DFT results

Task: estimate the RPBE ΔSCF on r2SCAN+rVV10 geometries result for a C atom (in C11H13Hf; bonded to H, 2 C and Hf, and to Ru of the surface; one of 2 alike) of reacted HfCp2Me2 (split into C11H13Hf (on Ru) and CH3 (on Ru)) on bare (0001)-oriented ruthenium surface (coverage 0.99 per nm²) (remark: not checked against measurements; other products may be lower).
Answer: core-level C 1s binding-energy shift (relative to C bonded to H, 2 C and Hf in gaseous HfCp2Me2, after adding the adsorbate-free surface's work function) -0.55 eV

Q: What does RPBE//rev-vdW-DF2 give for the reaction Rh(CH2CHCH2)2* + O* → Rh(CH2CHCH2)* + CH2CHCH2O* on Rh(111) (remark: only an estimate, as no saddle converged)?
A: The ΔE‡ from the separately adsorbed reactants is 1.26 eV.

Q: What does HSE06 on r2SCAN+rVV10 geometries give for an antiparallel bilayer of HfS2 in AbC AcB stacking (sites lettered from the bottom, anions in capitals, in an applied vertical field D/ε0, positive upward, atoms held fixed, steps are vacuum above minus below, without the applied field's own drop) (remark: not checked against measurements)?
A: The dipole potential step at E_ext = -2 V/nm is -1814.1 mV, the dipole potential step at E_ext = 0 V/nm is 24.3 mV and the dipole potential step at E_ext = 2 V/nm is 1863.3 mV.

Q: What does LDA give for the polar Pca2₁ phase of Hf0.5Zr0.5O2 with 6.25 cat.% Ga and compensating vacancies on 1.56% of O sites ((111) film at +1% biaxial strain, one quasi-random Hf15Zr15Ga2O63 cell, uniform polarization reversal with the polar and spacer layers swapping roles) (remark: the same calculation in r2SCAN+rVV10 missed its lab check; real films switch at far lower fields)?
A: The intrinsic Ec from the steepest slope of the path (forward) is 8.1 MV/cm and the intrinsic Ec from the steepest slope of the path (backward) is 6.2 MV/cm.

Q: What does r2SCAN on r2SCAN+rVV10 geometries give for an F atom (bonded to Hf; one of 4 alike) of intact adsorbed HfF4 on low-cristobalite SiO2 (101) facet terminated by single silanols at 4.9/nm² (coverage 0.61 per nm²)?
A: The net Bader charge of the fluorine atom in the ground state is -0.69 e, the final-state Bader charge of F, including the core-hole charge is 0.06 e, the adsorbate Bader electron gain in the core-hole state (overstates charge transfer) is 0.11 and the difference between the highest and lowest initial-state F 1s shifts of like atoms is 0.23 eV.

Task: estimate the r2SCAN+SOC + Boltzmann transport with a constant mean free path result for Hf5NiSb3 (P63/mcm) (r2SCAN structure) (remark: the same calculation in r2SCAN missed its lab check; the mean Hall coefficient's sign depends on the scattering that is assumed; so anisotropic that a polycrystal's value can lie far from the mean).
Answer: ordinary RH at 295 K (H ∥ a, low-field limit, negative if electron-like) 2.12 ×10⁻¹⁰ m³/C, ordinary weak-field Hall coefficient at 295 K with the field along the c axis (negative for electron-like carriers) 1.67 ×10⁻¹⁰ m³/C and ordinary Hall coefficient R0 in the weak-field limit at 295 K, averaged over directions (negative for electron-like carriers) 1.97 ×10⁻¹⁰ m³/C

Q: What does rev-vdW-DF2 give for the band of the in-plane vibration of H bonded to three Co (mixed with the up-and-down vibration of H bonded to three Co; the highest in wavenumber of 4 such; 6 modes per cell) on Co(0001), with a full layer of H in fcc hollows (0.8 nm² cell) (remark: such values missed their lab check in r2SCAN+rVV10)?
A: The harmonic freq. (intensity-weighted avg.) is 1182 cm⁻¹.

Task: estimate the HSE06 on r2SCAN+rVV10 geometries result for zinc blende AlN doped with Zr on 6.25% of cation sites, charge-compensated by cation vacancies on 2.08% of cation sites (stress-free, one quasi-random Al44Zr3N48 cell) (remark: not checked against measurements).
Answer: energy referenced to the wurtzite polymorph 67.1 meV per formula unit